Computed values

amorphous HfO2 surface with OH at an areal density of 6.7 nm⁻², O atom (in C4H10AlO; bonded to C and Al, and to Hf of the surface) of the adsorbed product of the step O-H* + AlMe2(OiPr) → O-AlMe(OiPr)* + CH4, 0.84 nm⁻² coverage / r2SCAN ΔSCF on r2SCAN+rVV10 geometries (remark: its lab check passed, but had no case like this; one small patch, and a learned potential made the glass; the product may have lower forms) / O 1s BE (vs. E_vac of the adsorbate-free surface, one-point calibration to experiment): 536.29 eV / E_B(O 1s) − E_B(substrate O 1s): 1.94 eV / O 1s BE shift from the substrate line (initial-state part only): 0.98 eV / O 1s XPS shift due to final-state effects, measured from the substrate's own peak: 0.96 eV